DFT results

Within r2SCAN, YFe3RhAs12 in P2/c is found to have a density of 7.23 g/cm³, an energy above competing phases of 23 meV/atom and a cohesive energy of 3.79 eV/atom.
orthorhombic BaLaThCu₃Sb₄ in I2₁2₁2₁ was studied in r2SCAN+rVV10, where its density equals 8.08 g/cm³, its energy above competing phases equals 33 meV/atom and its cohesive energy equals 4.46 eV/atom.